{"formula": "amorphous gallium zinc oxide with an atomic Ga:Zn ratio of 1:5", "case": "Zn atom (bonded to 4 O; to 5 O without the defect; 2.54 Å from the defect) at an O vacancy (charge +2; the missing O was bonded to 4 Zn; nearest metals Zn at 2.1 Å, Zn at 2.4 Å, Zn at 2.5 Å, Zn at 2.5 Å and Zn at 3.0 Å)", "xc": "DFT (r2SCAN)", "remark": "such values missed their lab check; a learned potential made the glass", "C_Q(⁶⁷Zn) [MHz]": -7.7, "EFG asymmetry parameter η": 0.87}